Calculated properties

amorphous gallium-zinc oxide (1:5 Ga:Zn), H atom (of a hydroxyl; nearest O at 0.988 and 1.80 Å; its O has Zn at 1.93 Å (which has 4 O), Zn at 2.06 Å (4 O)) at interstitial H (charge -1; as a hydroxyl; nearest metals Zn at 2.4 Å, Zn at 2.4 Å, Zn at 2.6 Å, Zn at 2.6 Å and Zn at 3.3 Å) / r2SCAN (remark: such values missed their lab check, which had only other elements; a learned potential made the glass; it may ionize in a larger cell; metals trap two of the electrons, and in HSE06 such forms are almost never as stable as charge +1; includes a lasting rearrangement of the glass) / ²H quadrupolar coupling constant (C_Q) 0.228 MHz / quadrupolar asymmetry parameter ηQ 0.03
Al_2 cluster on H-terminated 4H-SiC(0001) (one H per top-layer Si atom), lowest-energy isomer identified, without surface reaction / HSE06+D3(BJ)//r2SCAN+rVV10 (remark: the same calculation in r2SCAN+rVV10 missed its lab check) / binding energy per atom relative to isolated adatoms (positive = bound) 0.70 eV / energy to remove one atom from the cluster as an isolated adatom 1.41 eV / Eb = (E_slab + n E_atom − E_cluster/slab)/n 1.25 eV
the aqueous cleavage of the Ge-Ge bond of GeHF2-GeH3 (a cluster model of germanium) by F⁻, 3 further explicit waters, etchant at 1 mol/L, associative path / ωB97M-V/SMD//B3LYP-D4 (remark: this method missed its lab check; no saddle was found, so a constrained structure stands in for it) / ΔE_elec of TS1 (Ge-F formation) vs. separated reactants -27.3 kJ/mol
cubic Ag (silver) (Fm-3m, No. 225), Zn on Ag's site at the intrinsic stacking fault on (111), vs. its position in the bulk host / PBEsol on rescaled r2SCAN geometries (VASP) (remark: not checked against measurements) / relative energy of the site with local hexagonal stacking at a distance of 1.2 Å from the middle of the fault -0.017 eV / site energy at 3.6 Å from the fault center (cubic stacking) -0.004 eV
one Ir atom on free-standing single-layer 1H-MoS₂ with a lone substitutional Re on one Mo position / r2SCAN+rVV10 (remark: this method missed its lab check) / E_bind at the most favourable binding site, free-atom reference, positive when bound 4.31 eV / energy at the penetration transition state, referenced to the free atom -0.97 eV / energy relative to bulk Ir at its deepest site 3.27 eV / transition-state energy of through-layer migration, bulk iridium as reference 6.62 eV / energy relative to an adatom on the pristine sheet at its deepest site -1.11 eV / relative energy of the pass-through transition state (zero: adatom on pristine sheet) 2.23 eV
gas-phase reaction MoO2Br2 + Si(OH)(OSiH3)3 → MoO(OSi(OSiH3)3)(OH)Br2, second reactant: a molecular model of a lone silanol; surface modeled: silica / ωB97X-D3(BJ) / Hirshfeld (stockholder) charge of molybdenum in the product 0.89 e
cleavage of the Si–O bond by H₂O₂ (O–O bond retained) in water for the Si(OH)₃-OSi(OH)₃ cluster model of SiO₂, 1 M etchant, 3 more waters treated explicitly, associative channel, distinct from the lowest-lying path found / LC-ωPBE-D3(BJ)/SMD//B3LYP-D4 (remark: this method missed its lab check) / ΔG‡ at 25 °C (maximum rise in G from the reactants or any prior minimum) 85.7 kJ/mol
MoOCl₄ + H₂ → MoH(OH)Cl₄ (addition, gas phase) / PBE0-D3(BJ)//ωB97X-D3(BJ) (remark: not checked against measurements) / H(products) − H(reactants) at 298 K 61.5 kJ/mol
gas-phase dissociation PCl2(NEt2) → PCl2 + NEt2 / r2SCAN-D4//ωB97X-D3(BJ) (remark: not checked against measurements) / energy required to break the bond at T = 0 K 2.76 eV
a-Si₃N₄ with 4.3 NH₂/nm² and 4.3 NH/nm², (dimethylamino)trimethylsilane adsorbed, lateral cell area 1.16 nm², under 10 Pa of gas / transition-state theory on ωB97M-V//r2SCAN+rVV10 (remark: not checked against measurements; one patch of a glass that a learned potential made; the slab has a lower form) / log10 of the equilibrium site occupancy (fraction of sites) by the intact molecule at 250 °C, neglecting reactions -7.0
α-quartz SiO2 (P3221), interstitial Si, in its lowest form at each charge / DD-r2SCAN (remark: a doubtful state; not checked against measurements) / transition level ε(4+/2+) measured from the VBM 3.94 eV
Ga₂O₃ in the amorphous phase, O atom (bonded to 4 Ga at 1.87 to 2.32 Å), pristine structure from quench run 4 / HSE06 on r2SCAN geometries (remark: such values missed their lab check; a learned potential made the glass) / NQCC C_Q for ¹⁷O 3.81 MHz
bcc Mo(110)/O/bcc Mo(110) junction with 44.5 O atoms per nm², stacking from bottom to top, close-packed rows parallel / PBEsol + Landauer transport (remark: the same calculation in r2SCAN missed its lab check on sharp joins of pure metals; an idealized interface; its magnetic state is unsure; a lower structure may exist) / resistance-area product 6.35 fΩ m² / R̄ 88.3 % / ballistic Landauer conductance per unit area 0.1392 ×10¹⁵ S/m²
third transition state for H₃PO₄-assisted hydrolysis of the Si–N bond in the silicon nitride cluster model Si(NHSiH₃)(NH₂)₂-NHSiH₃ in aqueous solution, 3 further explicit waters, etchant at 1 mol/L, associative path; at this point: 2 H transfers / B3LYP-D4/C-PCM / r(Si–N_leaving) 1.721 Å / imag. freq. (abs. value) 666 cm⁻¹
ThCr2Si2-type BaNi₂As₂, structure optimized with r2SCAN / LAK + Boltzmann transport with a constant mean free path (remark: the same calculation in r2SCAN missed its lab check; a component's sign depends on the scattering that is assumed; so anisotropic that a polycrystal's value can lie far from the mean) / ordinary RH at 295 K (H ∥ a, low-field limit, negative if electron-like) -0.882 ×10⁻¹⁰ m³/C / low-field ordinary Hall coeff. (295 K, B ∥ c, n-type negative) 0.470 ×10⁻¹⁰ m³/C / 295 K ordinary Hall coeff. (low field, avg. over directions, − for electrons, + for holes) -0.431 ×10⁻¹⁰ m³/C
In₂O₃ in the amorphous phase, O atom (bonded to 4 In; 3.48 Å from the defect) at an O vacancy holding one H (charge +1; as H on metal; the missing O was bonded to 4 In; nearest metals In at 1.8 Å, In at 2.6 Å, In at 2.6 Å, In at 3.6 Å and In at 3.6 Å) / r2SCAN (remark: not checked against measurements; a learned potential made the glass; includes a lasting rearrangement of the glass; without the cell's charged background, about 0.2 eV higher per unit of positive charge; with the core hole its sign may differ) / initial-state O 1s core-level binding energy shift relative to the O average in the defect-free film 0.07 eV / initial-state contribution to the O 1s binding energy shift, referenced to the same atom with no defect present 0.06 eV
gas-phase abstraction Co(tmeda)Cl2 + H → Co(CH3N(CH2)CH2CH2N(CH3)CH3)Cl2 + H2, tmeda: tetramethylethylenediamine / ωB97M-V//ωB97X-D3(BJ) (remark: this method missed its lab check on activation energies; spin-contaminated) / activation enthalpy at 298 K relative to the separated reactants on the triplet surface 68.3 kJ/mol
the aqueous oxidation of the Si-Ge bond of SiH3-GeH3 (a cluster model of SiGe) by H2O2, 3 further explicit waters, etchant at 1 mol/L, multistep oxidation / ωB97M-V/C-PCM//B3LYP-D4 (remark: this method missed its lab check; the change with temperature is unreliable; ωB97M-V's barriers for Ge and SiGe are far above those from measured etch rates) / lg(k/s⁻¹) per bond from Eyring theory at 80 °C and c(etchant) = 1 mol/L -9.5
(La, Nb)-codoped t-ZrO₂ (P42/nmc) with dopants on 6.25% and 6.25% of cation sites, respectively, polar-phase (001) in-plane lattice, ε∥ = -2%, this phase in its lowest-energy epitaxial orientation, single quasirandom Zr₂₈La₂Nb₂O₆₄ supercell / r2SCAN+rVV10 / unit-cell volume per cation site 33.94 Å3 / mean biaxial stress (tension positive) -3.4 GPa
oxygen vacancy (V_O) close to the interface between amorphous Al₂O₃ and amorphous InGaZnO₄, at a depth of 6.6 Å in amorphous InGaZnO₄ from interface 2 / HISS (remark: one site in one model; a metastable level in HSE06; the glass itself may hold the carrier; includes a wider rearrangement of the stack; a lower structure may be missing; the same calculation in HSE06 missed its lab check) / ε(+2/+1) − E_VBM, a-InGaZnO₄ 3.18 eV
diamond (carbon), Hᵢ defect, q = -1 / r2SCAN (remark: such values missed their lab check) / C 1s ΔBE (initial state, defective minus perfect crystal, 2-atom average at 1.2 Å from the defect center) -3.74 eV / C 1s ΔBE (initial state, defective minus perfect crystal, 6-atom average at 2.0 Å from the defect center) -1.17 eV / C 1s ΔBE (initial state, defective minus perfect crystal, 7-atom average at 2.6 Å from the defect center) -0.71 eV
Si (silicon) (Fd-3m, No. 227), ordered alloy with C on 1 of 32 Si sites, I-43m Si₃₁C cell, zero net charge, [111] tensile loading, transverse and shear stresses relaxed / r2SCAN / relative change in volume ΔV/V0 under 1% tensile strain 0.7 % / relative change in volume ΔV/V0 under 2.5% tensile strain 1.7 % / relative change in volume ΔV/V0 under 5% tensile strain 3.5 % / relative change in volume ΔV/V0 under 7.5% tensile strain 5.4 % / relative change in volume ΔV/V0 under 10% tensile strain 7.4 % / relative change in volume ΔV/V0 under 12.5% tensile strain 9.5 %
gaseous RuBr2, name: ruthenium dibromide / ωB97M-V without VV10//ωB97X-D3(BJ) (remark: not checked against measurements) / electronic contribution to the mean static polarizability 12.6 Å3
initially clean Ge(100)-p(2×2) with buckled dimers after adsorption of 6.3 N atoms per nm², reaction N(g) → N(surface), cell area 1.28 nm² / r2SCAN+rVV10 (remark: this method missed its lab check on metals; a rebuilt layer, which a real surface needn't reach) / coverage-averaged reaction energy, 0 → this coverage -4.68 eV